DFT results

We ran GGA-PBEsol on Sc2Au3In (space group P-3m1, No. 164) and found that its volume is 18.8 Å³ per atom.
We ran GGA-PBEsol on Na6CdGe2 (space group C2/m, No. 12) and found that its volume is 26.0 Å³ per atom.